Calculated properties

Calculations on a single Ru adatom at a B step (with a triangular microfacet) of Ru(0001), with Ti in every third edge site with transition-state theory on RPBE with PBEsol's prefactor (remark: the same calculation in r2SCAN+rVV10 missed its lab check on barriers; the adatom is metastable, as it's lower once it enters or rearranges the surface; functionals disagree on its spin; the added element's arrangement is assumed; the prefactor is assumed, and may be tenfold off) yield a step-down rate per path via exchange with a step-edge atom at 25 °C of 2.7e+07 s⁻¹, a step-down rate per path via exchange with a step-edge atom at 100 °C of 2.9e+08 s⁻¹, a step-down rate per path via exchange with a step-edge atom at 250 °C of 4.4e+09 s⁻¹ and a step-down rate per path via exchange with a step-edge atom at 400 °C of 2e+10 s⁻¹.
With transition-state theory on r2SCAN+rVV10, we obtain for one adsorbed molybdenum atom at a step with a triangular microfacet (B type) on the (111) surface of copper (remark: this method missed its lab check on barriers; the adatom is metastable, as it's lower once it enters or rearranges the surface; the prefactor is assumed, and may be tenfold off; only a scale, as the barrier is under 3 kT) a step-down rate per path via exchange with a step-edge atom at 400 °C of 4.7e+10 s⁻¹.